First-principles data

Compound & Symmetry & System & Functional & Remark & Result \\
\hline
K2NaScF6 & P4/mmm & -0.8% biaxial strain in the (110) plane & DFT (PBE) & - & energy difference ΔE with respect to the unstrained lattice 0.939 meV atom⁻¹; mean in-plane stress (negative in compression) -0.814 GPa \\
Ba3Ti2SnO9 & Cmmm & +1.5% biaxial strain in the (010) plane & DFT (PBEsol) & - & energy difference ΔE with respect to the unstrained lattice 5.914 meV atom⁻¹; mean in-plane stress (negative in compression) 5.001 GPa \\
AuAlAsI & R3m & +1.6% biaxial strain in the (0001) plane & DFT (PBE) & - & energy difference ΔE with respect to the unstrained lattice 3.558 meV atom⁻¹; mean in-plane stress (negative in compression) 1.238 GPa \\
Si$_{3}$Ge$_{2}$Sn & #156 & ε$_{biax}$ = +1% in the (0001) plane, all other strains zero & r2SCAN meta-GGA & - & energy difference ΔE with respect to the unstrained lattice 2.543 meV atom⁻¹; mean in-plane stress (negative in compression) 1.833 GPa \\
Sr₂RuSnO₆ & I4/m & uniaxial strain ∥ [001]: -0.8% & SevenNet-0 (machine-learned potential) & - & energy difference ΔE with respect to the unstrained lattice 0.462 meV atom⁻¹; uniaxial stress σ (positive in tension) -1.407 GPa \\
Li$_{2}$TiWO$_{6}$ & #146 & uniaxial [0001] strain of +2.4%, laterally clamped & DFT (PBE) & - & energy difference ΔE with respect to the unstrained lattice 3.602 meV atom⁻¹; uniaxial stress σ (positive in tension) 4.923 GPa \\
BaCeNCl$_{3}$ & #46 & (001)-plane biaxial strain: +3.6% & PET-OMat-S (machine-learned potential) & - & energy difference ΔE with respect to the unstrained lattice 9.740 meV atom⁻¹; mean in-plane stress (negative in compression) 1.285 GPa \\
Sb2Te3 & R-3m & -3% biaxial strain in the (0001) plane & DFT-LDA & doubtful & energy difference ΔE with respect to the unstrained lattice 13.61 meV atom⁻¹ \\
quartz-type BPO$_{4}$ & #152 & (0001)-plane biaxial strain: +1% & DFT (PBEsol) & - & energy difference ΔE with respect to the unstrained lattice 0.689 meV atom⁻¹; mean in-plane stress (negative in compression) 1.677 GPa \\
CdHg2ZnTe4 & Pmm2 & +1.2% uniaxial strain along [001] & DFT (PBE) & - & energy difference ΔE with respect to the unstrained lattice 0.373 meV atom⁻¹; uniaxial stress σ (positive in tension) 0.310 GPa \\
Sc$_{4}$InAlN$_{6}$ & #12 & +2% [001] uniaxial strain & DFT (PBE) & - & energy difference ΔE with respect to the unstrained lattice 4.677 meV atom⁻¹; uniaxial stress σ (positive in tension) 6.515 GPa \\
t-Se & - & shear strain of +6.75% between the [1$\bar{1}$00] and [0001] directions & PET-MAD-S 1.6+D3(BJ) (machine-learned potential) & doubtful: it relaxed to a cell whose proportions differ from the given one's by over 8% & energy difference ΔE with respect to the unstrained lattice 5.607 meV atom⁻¹; shear stress τ 0.924 GPa \\
BeZnO2 & Pmn21 & -1% biaxial strain in the (001) plane & optB88-vdW & - & energy difference ΔE with respect to the unstrained lattice 0.186 meV atom⁻¹; mean in-plane stress (negative in compression) -0.877 GPa \\
antifluorite Mg$_{2}$Pb & - & ε$_{biax}$ = +1.5% in the (001) plane, all other strains zero & DFT (PBEsol) & - & energy difference ΔE with respect to the unstrained lattice 3.625 meV atom⁻¹; mean in-plane stress (negative in compression) 1.310 GPa \\
Hf2S & P63/mmc & +1.5% biaxial strain in the (11-20) plane & PET-MAD-S 1.6 (machine-learned potential) & - & energy difference ΔE with respect to the unstrained lattice 6.643 meV atom⁻¹; mean in-plane stress (negative in compression) 3.588 GPa \\
KF & Fm-3m & -2% uniaxial strain along [001] & r2SCAN+D3(BJ)-ATM & - & energy difference ΔE with respect to the unstrained lattice 1.988 meV atom⁻¹; uniaxial stress σ (positive in tension) -1.786 GPa \\